At the r2SCAN+U level, Fe<sub>16</sub>Ti<sub>7</sub>O<sub>32</sub> [P-4] shows a shear modulus G of 55 GPa and an E of 147 GPa.
According to DFT (r2SCAN), WMn<sub>2</sub>B<sub>4</sub> [Immm] has a shear modulus G of 210 GPa and an E of 503 GPa.
At the DFT (r2SCAN) level, Ti4Mn2N [Fd-3m] shows a shear modulus G of 83 GPa and an E of 204 GPa.
At the r2SCAN+rVV10 level, As<sub>2</sub>Te<sub>3</sub> [P3<sub>1</sub>] shows a shear modulus G of 16 GPa and an E of 38 GPa.
At the DFT (r2SCAN) level, Hf<sub>2</sub>TiNbGa<sub>2</sub> [Pmc2<sub>1</sub>] shows a shear modulus G of 59 GPa and an E of 154 GPa.
According to r2SCAN+rVV10, AlSiTe<sub>3</sub> [P-31m] has a shear modulus G of 18 GPa and an E of 45 GPa.
According to DFT (r2SCAN), In<sub>6</sub>IrO<sub>12</sub> [R-3] has a shear modulus G of 63 GPa and an E of 169 GPa.
At the r2SCAN+rVV10 level, Pb<sub>3</sub>TiO<sub>5</sub> [P2<sub>1</sub>] shows a shear modulus G of 24 GPa and an E of 58 GPa.
At the r2SCAN+rVV10 level, BiB<sub>3</sub>O<sub>6</sub> [C2] shows a shear modulus G of 38 GPa and an E of 92 GPa.
According to r2SCAN+U, La<sub>2</sub>FeVO<sub>6</sub> [P-1] has a shear modulus G of 55 GPa and an E of 149 GPa.
According to r2SCAN+rVV10, AgBe2InTe4 [I-4] has a shear modulus G of 25 GPa and an E of 64 GPa.
According to DFT (r2SCAN), Mn<sub>3</sub>CSb [R-3m] has a shear modulus G of 57 GPa and an E of 139 GPa.